{"compound": "Ir7GeSi6", "space_group": "P4/mmm", "method": "BEEF-vdW", "remark": "doubtful: it includes the strain energy of another functional's geometry", "formation energy [eV/atom]": -0.27}
{"compound": "La2Pd", "space_group": "R-3m", "method": "GGA-PBEsol", "formation energy [eV/atom]": -0.39}
{"compound": "In3B2Sb5", "space_group": "I-4m2", "method": "GGA-PBEsol", "formation energy [eV/atom]": 0.32}
{"compound": "Rb4ZrTiBi4", "space_group": "I222", "method": "r²SCAN+SOC", "formation energy [eV/atom]": -0.46}
{"compound": "BeHgCuS3", "space_group": "Imm2", "method": "HSE", "remark": "doubtful: it includes the strain energy of another functional's geometry", "formation energy [eV/atom]": -0.41}
{"compound": "CsK2Cl3", "space_group": "P-3m1", "method": "AM05", "formation energy [eV/atom]": -1.91}
{"compound": "Cu3Ag3Sn2Bi2", "space_group": "Pm", "method": "r²SCAN+SOC", "formation energy [eV/atom]": 0.17}
{"compound": "KBi2NbS6", "space_group": "C2/m", "method": "r²SCAN", "remark": "doubtful: it includes the strain energy of another functional's geometry", "formation energy [eV/atom]": -0.77}